{"formula": "triclinic Ca6Pd3PtO12", "sg": "P-1, triclinic", "xc": "Meep, on r2SCAN with the gap of HSE06", "wire-grid extinction ratio (ER) at λ = 193 nm [dB]": 36.1, "transmittance of the wire-grid polariser at a wavelength of 193 nm [%]": 24}
{"formula": "NiPd4O5", "sg": "P42/m", "xc": "r2SCAN+U", "density [g/cc]": 7.70, "signed distance to the hull of all other phases (positive above) [meV per atom]": 30}
{"formula": "orthorhombic HgInSbTe", "sg": "I2_12_12_1, orthorhombic", "xc": "r2SCAN meta-GGA", "V/N [Å3/atom]": 35.8}
{"formula": "orthorhombic CoFe2Se2S", "sg": "Pmmn, orthorhombic", "xc": "r2SCAN meta-GGA", "shear modulus G [GPa]": 16, "elastic modulus [GPa]": 37}
{"formula": "tetragonal RbBa4Zr4N8F", "sg": "P4/nmm, tetragonal", "xc": "r2SCAN meta-GGA", "E_form [eV/atom]": -1.67}
{"formula": "orthorhombic Ca5Al2P6", "sg": "Pbam, orthorhombic", "xc": "HSE06 hybrid DFT", "remark": "with a line 99% as strong at 411 cm⁻¹", "frequency of the highest-intensity Raman-active mode at the HSE06 level [cm⁻¹]": 130}
{"formula": "hexagonal MgMo2N3", "sg": "P6_3/mmc, hexagonal", "xc": "r2SCAN with the coupling to phonons", "electronic heat capacity coefficient γ_el (r2SCAN functional) [mJ/(mol K²)]": 6.02}
{"formula": "CsSbTe4", "sg": "P-1", "xc": "r2SCAN+rVV10", "E_form [eV/atom]": -0.40}
{"formula": "tetragonal ordered CsSn0.5Ge0.5", "sg": "I-4c2, tetragonal", "case": "(001) face", "xc": "r2SCAN meta-GGA", "surface energy γ [J m-2]": 0.25}
{"formula": "TlAu3S2", "sg": "Ima2", "xc": "r2SCAN meta-GGA", "net spin moment [Bohr magnetons per atom]": 0.00}
{"formula": "KUS3", "sg": "Pnma", "xc": "r2SCAN meta-GGA", "V/N [Å3/atom]": 27.6}
{"formula": "LiAg2SbSeS3", "sg": "P21/c", "xc": "r2SCAN meta-GGA", "bulk modulus [GPa]": 27}
{"formula": "ZrSiO4", "sg": "I41/amd", "xc": "HSE06 hybrid DFT", "calculated E_g (direct) [eV]": 6.77, "density [g/cc]": 4.66, "signed distance to the hull of all other phases (positive above) [meV per atom]": -20, "observed": "density = 4.69 g/cm³ (zircon, single crystal)"}
{"formula": "monoclinic diantimony pentoxide", "sg": "C2/c, monoclinic", "case": "start: r²SCAN", "xc": "G0W0@r2SCAN", "minimum over k of E_c(k) − E_v(k) in r2SCAN-based G0W0 [eV]": 2.71, "ΔE_g (direct minus fundamental, G0W0 from r²SCAN) [eV]": 0.04}
{"formula": "tetragonal rhodium orthovanadate", "sg": "P4_3, tetragonal", "case": "gap: G0W0, wavelength: 248, period: 100, width: 30, height: 150", "xc": "Meep, on r2SCAN with the gap of G0W0@r2SCAN", "wire-grid extinction ratio (ER) at λ = 248 nm [dB]": 32.8, "transmittance of the wire-grid polariser at a wavelength of 248 nm [%]": 44}
{"formula": "rhombohedral ordered CdSe0.25S0.75", "sg": "R3m, rhombohedral", "xc": "r2SCAN+rVV10", "V/N [Å3/atom]": 25.8}
{"formula": "tetragonal Cr2SiO5", "sg": "I4_1/amd, tetragonal", "case": "temperature: 600", "xc": "HSE06 hybrid DFT", "τ_4ph⁻¹/τ_tot⁻¹ for heat-carrying phonons at T = 600 K (HSE06, Boltzmann equation) [%]": 9.3, "thermal-conductivity-weighted median phonon mean free path at 600 K from HSE06 BTE calculations [nm]": 27.0}
{"formula": "rhombohedral PbGeTe2", "sg": "R3m, rhombohedral", "xc": "r2SCAN, of the electrons alone, at long wavelengths", "Δn": 0.150, "refractive index": 5.535}
{"formula": "hexagonal WSbI", "sg": "P6_3mc, hexagonal", "case": "(11-21) face", "xc": "r2SCAN+rVV10", "remark": "may be polar", "surface energy γ [J m-2]": 0.33}
{"formula": "tetragonal ScTiRu2", "sg": "P4/mmm, tetragonal", "case": "spin-orbit: if heavy", "xc": "phonons alone in r2SCAN, at 300 K", "ρ_ph(300 K) from r2SCAN with any SOC correction [μΩ·cm]": 4.90, "electron mean free path λ at room temperature (r2SCAN, with any SOC correction) [nm]": 23.9}
{"formula": "hexagonal YZr3B8", "sg": "P6/mmm, hexagonal", "case": "spin-orbit: if heavy", "xc": "r2SCAN meta-GGA", "r2SCAN square-wire resistivity ρ (w = 8 nm, T = 300 K, any SOC correction included) [μΩ·cm]": 27.6}
{"formula": "YWN3", "sg": "R3c", "xc": "r2SCAN meta-GGA", "electronic part of the relative permittivity at the r²SCAN level": 10.85}
{"formula": "hexagonal zirconium(II) chloride", "sg": "P6_3/mmc, hexagonal", "xc": "HSE06 hybrid DFT", "calculated band gap [eV]": 1.40}
{"formula": "rhombohedral ordered Na2SnSbI0.5Br0.5", "sg": "R3m, rhombohedral", "xc": "HSE06+D3", "net spin moment [Bohr magnetons per atom]": 0.00}
{"formula": "rhombohedral sulphur", "sg": "R-3, rhombohedral", "case": "(31-42) face", "xc": "r2SCAN+rVV10", "surface energy γ [J m-2]": 0.17}
{"formula": "AcMgCdAl2", "sg": "I-4m2", "xc": "r2SCAN meta-GGA", "V/N [Å3/atom]": 24.7}
{"formula": "orthorhombic Cu2TiTe3", "sg": "Imm2, orthorhombic", "case": "temperature: 600, bands: hse06, carriers: holes, doping: 19", "xc": "phonons at Γ and the response to a field (r2SCAN+rVV10)", "static dielectric constant ε_s (AMSET input)": 12.1, "effective POP energy [meV]": 29}
{"formula": "hexagonal iridium monoboride", "sg": "P-6m2, hexagonal", "xc": "r2SCAN meta-GGA", "density [g/cc]": 15.67, "signed distance to the hull of all other phases (positive above) [meV per atom]": 46, "cohesive energy [eV/atom]": 6.87, "N(E_F) [per eV per atom]": 0.41}
{"formula": "K2AgAu", "sg": "Cmcm", "xc": "r2SCAN+rVV10", "density [g/cc]": 5.45, "signed distance to the hull of all other phases (positive above) [meV per atom]": 18, "cohesive energy [eV/atom]": 2.33, "N(E_F) [per eV per atom]": 0.20}
{"formula": "hexagonal LuTaP2", "sg": "P6_3/mmc, hexagonal", "case": "(10-14) face", "xc": "r2SCAN meta-GGA", "workfunction [eV]": 3.87}
{"formula": "1T-niobium disulphide", "xc": "r2SCAN+rVV10", "ħω_p,a [eV]": 5.32, "ω_p (E ∥ b) [eV]": 5.32, "c-axis plasma frequency [eV]": 2.03, "maximum plasma frequency over all directions [eV]": 5.32}
{"formula": "trigonal KZr2SbSe6", "sg": "P-31m, trigonal", "case": "temperature: 600, bands: hse06, doping: 21", "xc": "Boltzmann transport at a constant relaxation time (r2SCAN's bands fitted to HSE06's, with spin-orbit coupling)", "n-type Seebeck coefficient S (CRTA, n = 10²¹ cm⁻³, T = 600 K) [μV K⁻¹]": -215, "m*_cond (n-type, n = 10²¹ cm⁻³, T = 600 K) [m0]": 5.14, "N_v*K* at 600 K for an electron density of 10²¹ cm⁻³": 1.1, "doping-optimized n-type power factor at 600 K for a 10 fs scattering time [μW/(cm K²)]": 25.3, "peak thermoelectric power factor (PF) for electrons along the most favorable axis at 600 K with a constant relaxation time of 10 fs [μW/(cm K²)]": 37.1, "thermoelectric power factor (PF) anisotropy ratio, best/worst axis, with electron doping optimized for the best axis (T = 600 K)": 16.5}